First-principles data

polar orthorhombic (Pca21) HfO2 with Mg on 6.25% of the cation sites and compensating vacancies on 3.12% of the O sites (ε_biax = -2%, (111) film, one Hf30Mg2O62 SQS, monodomain, axes: 1 long, 3 along P (P = 0 in fluorite)) was studied in r2SCAN+rVV10, where its clamped-ion piezoelectric constant e33 equals 0.53 C/m², its internal-strain part of the piezoelectric constant e33 equals -1.76 C/m² and its clamped-ion elastic constant C33 equals 475 GPa.